{"formula": "freestanding ZnO thin film with (0001) orientation and 7 cation layers derived from the wurtzite structure (P63mc)", "case": "2×2 cell, with 2 × (OH⁻ added on the positive face and H⁺ added on the negative face), doped with 1 Mg for Zn per 36 Å² cell, dopants in the outermost cation layer at the polarization's negative face", "xc": "r2SCAN on r2SCAN+rVV10 geometries", "remark": "the same calculation in r2SCAN+rVV10 missed its lab check", "E_seg relative to the middle of the film (negative means favorable) [eV per Mg]": 0.021}
{"formula": "vacuum-separated ZrO2 (001) slab containing 6 cation layers and constructed from the monoclinic structure (space group P21/c)", "case": "2×1 cell, bare, doped with 1 Mg for Zr and 1 O vacancy per 54 Å² cell, dopants in the second cation layer", "xc": "LDA on r2SCAN+rVV10 geometries", "remark": "the same calculation in r2SCAN+rVV10 missed its lab check; the doped film is only metastable with the dopants in the middle", "E_seg relative to the middle of the film (negative means favorable) [eV per Mg]": -0.469}
{"formula": "freestanding (0001)-oriented α-Al2O3 (corundum structure, R-3c) film 7 cation layers thick", "case": "indexed on a 4.8 × 4.8 × 13.0 Å cell, 2×2 cell, bare, doped with 2 Mg for Al and 1 O vacancy per 78 Å² cell, dopants in the outermost cation layer", "xc": "LDA on r2SCAN+rVV10 geometries", "remark": "the same calculation in r2SCAN+rVV10 missed its lab check", "E_seg relative to the middle of the film (negative means favorable) [eV per Mg]": -0.544}